Computed values

Crystal & Space group & Theory & Remark & E$_{mix}$ (ref. Sn$_{3}$Sb$_{2}$Se$_{6}$ and Sn$_{3}$Bi$_{2}$Se$_{6}$, both P$\bar{3}$1m) [meV/atom] \\
\hline
trigonal Sn$_{3}$BiSbSe$_{6}$ & P312, no. 149 & r2SCAN+rVV10 & doubtful: the cell and its end members may not have kept one structure & 0.898 \\